[HSE06-D3(BJ)//r2SCAN+rVV10] low-cristobalite SiO2(101) carrying 4.9 single (Q³) SiOH groups per 100 Å², reaction O-H* + BF3 → O-BF2* + HF (first ligand exchange), 1.63 nm² cell: lowest unoccupied level of the slab (after the step, with any gaseous product gone, relative to vacuum) = -1.49 eV
[HSE06-D3(BJ)//r2SCAN+rVV10] slab of Ge(110) whose top-layer atoms are each capped with one H, etch step (*Ge)(*GeH)2Ge• + BCl3(g) → (*Ge)(*GeH)2GeCl + BCl2(g) (the dangling bond taking Cl from BCl3), 1.36 nm² cell (remark: its k-points omit Γ, so the gap may be too wide): lowest unoccupied level of the slab (after the step, with any gaseous product gone, relative to vacuum) = -2.91 eV